the decomposition of surface-bound SiI(CH3)3 to surface-bound Si(CH3)3 and iodine adatom on Mo(110) was studied in RPBE//rev-vdW-DF2 (remark: not checked against measurements), where its ΔEr (each adsorbed species calculated separately) equals -1.30 eV.
the reaction CH3C(CH2)C(CH3)CH2O* → dmbd* + O* on Ru(10-15) (dmbd: 2,3-dimethylbutadiene) was studied in r2SCAN+rVV10//rev-vdW-DF2 (remark: not checked against measurements), where its ΔEr (each adsorbed species calculated separately) equals -1.40 eV.
Within RPBE//r2SCAN+rVV10, the reaction PH3(g) → PH2* + H* (dissociative adsorption) at the two atoms of one dimer (bare Si and bare Si) on clean Si(001)-(2×1) with a subsurface P atom under the reaction site (2.36 nm² cell) (remark: not checked against measurements) is found to have a reaction energy ΔE, separated reactants → product of -1.74 eV.
Within RPBE//r2SCAN+rVV10, the etch step *NbF3 + *F → NbF4(g) (the Nb is an adatom, and takes F from the terrace) on Nb(110) with 0.8 F per nm² on its terrace (1.23 nm² cell) (remark: not checked against measurements) is found to have an energy change of the surface reaction up to the adsorbed products, without desorption of 0.43 eV and a reaction energy to the adsorbed product in its lowest form found of -0.17 eV.
CH3CHCH3(ads) → CH3CCH3(ads) + H(ads) on TiN(100) with mixed N/Ti termination was studied in r2SCAN+rVV10//rev-vdW-DF2 (remark: not checked against measurements), where its ΔEr (each adsorbed species calculated separately) equals 1.44 eV.
Mo(HBr)(NH)* → Mo(NH)* + HBr* on the Mo/N-terminated β-Mo2N(001) surface was studied in RPBE//rev-vdW-DF2 (remark: this method puts whole depositions too far uphill; the program warned about an electronic state), where its ΔEr (each adsorbed species calculated separately) equals 0.21 eV.
the dissociation of adsorbed SiF2CH3 into adsorbed CH3 and SiF2 on the Si-terminated Mo3Si(110) surface was studied in optB88-vdW//rev-vdW-DF2 (remark: not checked against measurements), where its ΔEr (each adsorbed species calculated separately) equals 0.21 eV.
Within r2SCAN+rVV10//rev-vdW-DF2, the elementary step AlH3Cl* + * → AlH3* + Cl* on Al3Ti(110) with Al termination (remark: this method puts whole depositions too far uphill) is found to have a ΔEr (each adsorbed species calculated separately) of 0.19 eV.